DFT results

SrLa5In4 in P4/mmm was studied in optPBE-vdW (remark: doubtful: it includes the strain energy of another functional's geometry), where its ΔHf equals -0.38 eV per atom.
the (100) Mg5Sb surface in Cmmm (film 8.9 angstroms in thickness) was studied in DFT-PBEsol, where its work function φ equals 3.83 eV.
the (110) Bi3InSe6 surface in Cmc2_1 (film 8.9 angstroms in thickness) was studied in PBEsol+D3(BJ) (remark: doubtful: it includes the strain energy of another functional's geometry), where its specific surface energy equals 0.60 J/m2.
Within AM05+U, GdPd4In in F-43m is found to have an average DOS within approximately ±0.4 eV of the Fermi level of 0.496 states/eV per atom, a spin polarisation near the Fermi level of 5.44 % and a highest spin magnetic moment among all atomic sites of 6.918 Bohr magnetons.
the (010) Ca2PtAu surface in Amm2 (film 3.9 angstroms in thickness) was studied in HSE12s, where its theoretical energy band gap equals 0.00 eV.
the (11-20) KLi2AsBr6 surface in R-3 (film 13.4 angstroms in thickness) was studied in DFT-r2SCAN, where its electron affinity (EA) equals 3.98 eV.
the (001) Ta5Ru6Cu surface in Immm (film 13.1 angstroms in thickness) was studied in DFT-HSE06, where its work function φ equals 4.94 eV.
Within DFT-PBEsol, the (100) Ir3Co surface in I4/mmm (film 7.5 angstroms in thickness) is found to have a magnetic moment per atom of 0.46 μB/atom.
Within DFT (LDA), the (11-20) CaMg2AsSb surface in P3m1 (film 6.7 angstroms in thickness) (remark: doubtful: it includes the strain energy of another functional's geometry) is found to have a specific surface energy of 0.87 J/m2.
Within OFR2, HgBi2 in P-3m1 is found to have an average DOS within approximately ±0.2 eV of the Fermi level of 0.275 states/eV per atom.
Cs substituting for Rb in RbBS3 in P21/c (1 in 8) was studied in vdW-DF2 (remark: doubtful: it includes the strain energy of another functional's geometry), where its energy of substitution equals -0.09 eV.
Within DFT (LDA), a sheet of CrGaSe3 in Cmc2_1 (2 ML) is found to have a highest spin magnetic moment among all atomic sites of 3.315 Bohr magnetons.
Hf4Ir3Cu in I4/mmm was studied in DFT-HSE06, where its ΔHf equals -0.85 eV per atom.
the (100) VPd7 surface in I4/mmm (film 3.9 angstroms in thickness) was studied in r2SCAN+rVV10 (remark: doubtful: it includes the strain energy of another functional's geometry), where its specific surface energy equals 2.04 J/m2.
Within optB88-vdW, the (11-20) TaMoN2 surface in P-6m2 (film 7.2 angstroms in thickness) (remark: doubtful: it includes the strain energy of another functional's geometry) is found to have a specific surface energy of 2.86 J/m2.
Within PET-OMat-S+D3(BJ) (machine-learned potential), CoIrSb2P2 in Pc is found to have a V/N of 17.2 Å^3/atom.